We ran r2SCAN+rVV10//rev-vdW-DF2 on the reaction Ir(C2H4)2(acac)* → Ir(C2H4)(acac)* + C2H4* on Ir(111) precovered with 7.4 O per nm² (1.61 nm² cell, acac: acetylacetonate) (remark: the same calculation in rev-vdW-DF2 missed its lab check on clean surfaces' barriers) and found that its forward activation barrier from the adsorbed reactant is 1.20 eV.
When the surface reaction H2(ad) → 2 H(ad) on Rh(111) with coadsorbed NH (7.9 nm⁻²) (cell cross-section 1.01 nm^2) is calculated with optB88-vdW//rev-vdW-DF2 (remark: the same calculation in rev-vdW-DF2 missed its lab check on clean surfaces' barriers; the layer rearranges into a higher form than its reference, and a lower one may exist), the forward activation barrier from the adsorbed reactant is 0.48 eV, the activation energy of the reverse reaction from the separately adsorbed products is 0.34 eV and the transition-state energy relative to the gas-phase reactant is 0.36 eV.
We ran RPBE//rev-vdW-DF2 on the reaction CH3CH(CH3)OH* → CH3CH(CH3)O* + H* on Ru(0001) precovered with 1.3 dmpd per nm² (1.59 nm² cell, dmpd: 2,4-dimethylpentadienyl) (remark: the reactant is unbound in this method, so this means little) and found that its forward activation barrier from the adsorbed reactant is 0.73 eV.